AlNiZr (P-62m), (11-20)-plane biaxial strain: +2% | PET-MAD-S 1.6 (machine-learned potential) | cell volume per atom: 16 Å³ per atom
L12 Ru3Nb | PBEsol | cell volume per atom: 14 Å³ per atom
Hf2ZrC3 (Cmmm) | PBEsol (remark: doubtful: it includes the strain energy of another functional's geometry) | ΔE vs. I4/mmm order: 0.021 meV atom⁻¹
VMoS4 (P-6m2) | rev-vdW-DF2 | ΔEf: -1.0 eV/atom
Zn7CuC2 (P4/mmm) | PET-OMat-S (machine-learned potential) | ΔEf: 0.5 eV/atom
SnPb2Hg (Cm) | vdW-DF2 (remark: doubtful: it includes the strain energy of another functional's geometry) | ΔEf: 0.2 eV/atom
ordered NaCl0.75Br0.25 (P4/mmm) | SevenNet-0 (machine-learned potential) | min. optical phonon freq. at Γ (imag. as negative): -27.92 cm^-1
WSnO5 (Pmc2_1), under uniaxial strain of +2% in the [001] direction, other dimensions fixed | r²SCAN | εs: 8
VTiGe2 (Pmmm), external pressure of 1.5 GPa | PBE | calculated band-gap energy: 0.0 eV
BaCuIrAs2 (I-4m2) | PBE (remark: doubtful) | lattice parameter c: 12.32 Å
Lu4Ti3O12 (R-3) | PBEsol | cell volume per atom: 11 Å³ per atom
ordered In1.5Al1.5N2As (P3m1), (0001) biaxial strain, ε∥ = +1.5%, ε⊥ = 0 | PBEsol | N(E) within ~0.4 eV of EF: 0.071 states/eV per atom | strain energy Es: 5.315 meV atom⁻¹ | average in-plane stress (tensile positive): 3.393 GPa
Sn5MgO6 (P4mm), (001)-plane biaxial strain: -1.2% | revPBE+D3 (remark: doubtful: the gap is so narrow that the bands may be inverted) | harmonic mean of the directional hole effective masses: 1.166 m_e
ordered Ga0.5Al0.5Sb (C2/m), (001)-plane biaxial strain: +2% | PBE | average in-plane stress (tensile positive): 2.019 GPa
PtPI, ultrathin sheet, both in-plane lattice constants changed by +2% | PBEsol | mean distance to the closest neighbouring atom: 2.548 Å | thickness d from the bottommost to the topmost atom: 2.949 Å | shortest I nearest-neighbour distance: 2.788 Å | longest center-to-vertex distance in the I coordination polyhedron: 2.788 Å
Cu5Cd (P6/mmm) | SCAN | ΔEf: 0.1 eV/atom
PbHgSTe (P4/mmm), external pressure of 1.5 GPa | SevenNet-0 (machine-learned potential) | cell volume per atom: 28 Å³ per atom
NbRuO4 (Cmmm) | PW91 | min. optical phonon freq. at Γ (imag. as negative): -144.6 cm^-1
YAuOSe (R3m) | MACE-MPA-0 (machine-learned potential) | ΔEf: -1.5 eV/atom
cotunnite-type magnesium dihydride | PBEsol | calculated density: 1.801 g/cm^3 | mean distance to the closest neighbouring atom: 1.987 Å | lattice parameter a: 5.275 Å | b: 3.081 Å | lattice parameter c: 5.972 Å | mean distance d_avg of the 9 nearest atoms from the Mg site: 2.116 Å; vs observed: MgH2 (β, rutile, P42/mnm): density 1.42 g/cm³ (from unit cell)
GeBiSbTe4, ultrathin sheet, both in-plane lattice constants changed by -0.5% | PBEsol | mean distance to the closest neighbouring atom: 2.966 Å | thickness d from the bottommost to the topmost atom: 11.09 Å | shortest Ge nearest-neighbour distance: 2.801 Å | longest center-to-vertex distance in the Ge coordination polyhedron: 2.801 Å
AlB3N4 (Imm2), external pressure of 4 GPa | HSE06@PBE | calculated band-gap energy: 3.4 eV
ordered Ta0.5Nb0.5WSe4 (Pmm2), (010)-plane biaxial strain: +1.6% | rev-vdW-DF2 | lattice parameter a: 3.427 Å | b: 12.87 Å | lattice parameter c: 5.945 Å | calculated density: 8.063 g/cm^3 | mean distance to the closest neighbouring atom: 2.583 Å | shortest Ta nearest-neighbour distance: 2.584 Å
Ni2CoIrSi4 (Pm), (001)-plane biaxial strain: +1.2% | PET-OMat-S (machine-learned potential) | strain energy Es: 3.197 meV atom⁻¹ | average in-plane stress (tensile positive): 3.342 GPa
NbSi7C8 (P3m1) | PET-OMAD-S (machine-learned potential) | ΔEf: -0.2 eV/atom
WReS4 (Pm), +3% [100] uniaxial strain | LDA | N(E) within ~0.2 eV of EF: 0.447 states/eV per atom
Al2AgTi (P4/mmm) | SevenNet-0 (machine-learned potential) | K0: 88 GPa
MnB4 (Immm), no spin | PBEsol | lattice parameter a: 2.919 Å | b: 4.603 Å | lattice parameter c: 5.344 Å | calculated density: 4.541 g/cm^3 | mean distance to the closest neighbouring atom: 1.773 Å; vs observed: MnB4 (monoclinic): density 4.45 g/cm³ (theoretical density)
PtZrSe3Te, ultrathin sheet, both in-plane lattice constants changed by +1% | PBEsol | mean distance to the closest neighbouring atom: 2.571 Å | thickness d from the bottommost to the topmost atom: 3.471 Å | shortest Pt nearest-neighbour distance: 2.522 Å | longest center-to-vertex distance in the Pt coordination polyhedron: 2.673 Å
Zn2NBr (Pnma), (100)-plane biaxial strain: +2.4% | MACE-MPA-0+D3(BJ) (machine-learned potential) | cell volume per atom: 19 Å³ per atom
ordered W0.25Mo0.75S1.5Te0.5 (Imm2), (010)-plane biaxial strain: +3% | rev-vdW-DF2 | cell volume per atom: 21 Å³ per atom
SnAg2Zn (Fm-3m) | PBEsol | N(E) within ~0.2 eV of EF: 0.327 states/eV per atom | mean Fermi speed: 11.00 10⁵ m/s